r2SCAN+rVV10 run on SrZrO3 (Cmcm), (110) surface finished: surface energy = 1.52 J m⁻²
r2SCAN+rVV10 run on monoclinic Cu2HgGeTeSe3(001) slab (Cm) finished: surface energy = 0.44 J m⁻²
r²SCAN run on Hf5Al3N (P63/mcm), (11-21) surface finished: surface energy = 2.12 J m⁻²
r²SCAN run on monoclinic Sc5NbN6(10-1) slab (C2/m) finished: surface energy = 1.43 J m⁻²